{"compound": "Rb3K3Ag2O2", "space_group": "P4mm", "method": "PBE", "relative energy vs. P-4m2 ordering [meV/atom]": -0.505}